o-Hf0.75Zr0.25O2 (Pca2₁, polar), stress-free, single Hf24Zr8O64 special quasirandom structure, collective polarization reversal through the Pbcm intermediate with oxygen crossing the cation planes by LDA (remark: not checked against measurements) -> polarisation switching barrier 157.1 meV per formula unit, Psp (half the switching charge along c) 67.1 μC/cm²
polar orthorhombic (Pca21) ZrO2 with Al on 12.5% of the cation sites and compensating vacancies on 3.12% of the O sites, stress-free, one quasi-random Zr28Al4O62 cell, lowest unconstrained path found for polarization reversal in 32 formula units by GGA-PBEsol (remark: not checked against measurements; the polar phase is strongly distorted) -> polarisation switching barrier 87.1 meV per formula unit
o-ZrO2 (Pca2₁, polar), (111)-oriented layer strained biaxially by -3%, whole-crystal polarization flip by way of the tetragonal polymorph by r2SCAN+rVV10 (remark: not checked against measurements; the path passes a structure below both polar states; the tetragonal structure is distorted) -> polarisation switching barrier 23.6 meV per formula unit
orthorhombic (oIII, Pca2_1) Hf0.25Zr0.75O2 with 4.69% of its oxygen sites left vacant without charge compensation, stress-free, single Zr24Hf8O61 special quasirandom structure, collective polarization reversal through the Pbcm intermediate with oxygen crossing the cation planes by r2SCAN+rVV10 (remark: not checked against measurements) -> polarisation switching barrier 108.8 meV per formula unit, end-point energy difference of the switching path (final minus initial) at fixed dopant arrangement 3.1 meV per formula unit, Psp (half the switching charge along c) 63.9 μC/cm²
Si-doped wurtzite AlN with Si on 6.25% of cation sites and charge-compensating vacancies on 2.08% of cation sites, fully relaxed, one Al44Si3N48 SQS, uniform switching through the layered hexagonal (P6_3/mmc) structure by LDA (remark: not checked against measurements) -> polarisation switching barrier 184.9 meV per formula unit, end-point energy difference of the switching path (final minus initial) at fixed dopant arrangement -0.2 meV per formula unit, Psp (half the switching charge along c) 137.7 μC/cm²
polar orthorhombic (Pca21) Hf0.5Zr0.5O2 with Sb on 6.25% of the cation sites and compensating vacancies on 1.56% of the O sites, stress-free, one quasi-random Hf15Zr15Sb2O63 cell, uniform polarization reversal with oxygen crossing the cation planes, through Pbcm by r²SCAN (remark: not checked against measurements) -> polarisation switching barrier 158.8 meV per formula unit, end-point energy difference of the switching path (final minus initial) at fixed dopant arrangement 0.4 meV per formula unit, Psp (half the switching charge along c) 70.6 μC/cm²
wurtzite Ga0.75Sc0.25N with La on 12.5% of the cation sites, stress-free, one quasi-random Ga30Sc12La6N48 cell, lowest unconstrained path found for polarization reversal in 48 formula units by GGA-PBEsol (remark: not checked against measurements) -> polarisation switching barrier 48.5 meV per formula unit
polar o-ZrO2 with 3.12% of the cations replaced by Ba and 1.56% of the O sites left vacant as compensation, (001) film, -2% biaxial strain, Zr31BaO63 SQS cell, homogeneous polarization switching with polar and spacer layers interchanged by HSE06 on r2SCAN+rVV10 geometries (remark: not checked against measurements) -> polarisation switching barrier 58.8 meV per formula unit
Sc-doped wurtzite AlN with Sc on 16.7% of cation sites, (0001) film, -3% biaxial strain, Al40Sc8N48 SQS cell, homogeneous polarization switching via the h-BN-like structure by GGA-PBEsol (remark: not checked against measurements) -> polarisation switching barrier 540.8 meV per formula unit, end-point energy difference of the switching path (final minus initial) at fixed dopant arrangement 1.3 meV per formula unit
Pca21-phase HfO2 in which Ce fills adjacent cation planes normal to b in turn, on 12.5% of the cation sites, shift-across path via Pbcm (O crosses the cation planes), homogeneous reversal, Hf28Ce4O64 cell, zero stress by r²SCAN (remark: not checked against measurements) -> polarisation switching barrier 175.5 meV per formula unit, end-point energy difference of the switching path (final minus initial) at fixed dopant arrangement -0.2 meV per formula unit, Psp (half the switching charge along c) 73.1 μC/cm²
Al–Ce co-doped polar o-phase Hf0.5Zr0.5O2 (Pca2_1) with Al on 12.5% and Ce on 6.25% of cation sites, compensated by vacancies on 3.12% of O sites, unstressed, one Hf13Zr13Al4Ce2O62 SQS, +P to −P along the lowest unconstrained path located, 32 f.u. switched by HSE06 on r2SCAN+rVV10 geometries (remark: not checked against measurements) -> polarisation switching barrier 58.1 meV per formula unit
Al- and Ta-codoped o-ZrO2 (Pca2₁), Al at 3.12% and Ta at 3.12% of the cation sublattice, unstressed, one Zr30AlTaO64 SQS, +P to −P along the lowest unconstrained path located, 32 f.u. switched by HSE06 on r2SCAN+rVV10 geometries (remark: not checked against measurements) -> polarisation switching barrier 21.2 meV per formula unit
Hf0.5Zr0.5O2 in the polar orthorhombic Pca2_1 structure with Al replacing 6.25% of the cations and O vacancies on 1.56% (compensating) and 1.56% (uncompensated) of the O sites, stress-free, one SQS (Hf15Zr15Al2O62), homogeneous switching, polar layers become spacers and spacers become polar by GGA-PBEsol (remark: not checked against measurements) -> polarisation switching barrier 50.9 meV per formula unit, end-point energy difference of the switching path (final minus initial) at fixed dopant arrangement 36.1 meV per formula unit, Psp (half the switching charge along c) 49.9 μC/cm²
Lu-doped wurtzite GaN with Lu on 8.33% of cation sites, (0001) film, -2% biaxial strain, Ga44Lu4N48 SQS cell, homogeneous polarization switching via the h-BN-like structure by r²SCAN (remark: not checked against measurements) -> polarisation switching barrier 591.3 meV per formula unit, end-point energy difference of the switching path (final minus initial) at fixed dopant arrangement 0.1 meV per formula unit, Psp (half the switching charge along c) 136.6 μC/cm²
polar orthorhombic (Pca21) ZrO2 with In on 3.12% of the cation sites and Ta on 3.12% of the cation sites, stress-free, one quasi-random Zr30InTaO64 cell, lowest unconstrained path found for polarization reversal in 32 formula units by r²SCAN (remark: not checked against measurements) -> polarisation switching barrier 37.3 meV per formula unit
polar o-HfO2 with 3.12% of the cations replaced by Sr and 1.56% of the O sites left vacant as compensation, (111) film, -3% biaxial strain, Hf31SrO63 SQS cell, homogeneous polarization switching with polar and spacer layers interchanged by r2SCAN+rVV10 (remark: not checked against measurements) -> polarisation switching barrier 51.4 meV per formula unit, end-point energy difference of the switching path (final minus initial) at fixed dopant arrangement 40.9 meV per formula unit, Psp (half the switching charge along c) 53.3 μC/cm², Ps along the film normal 32.1 μC/cm²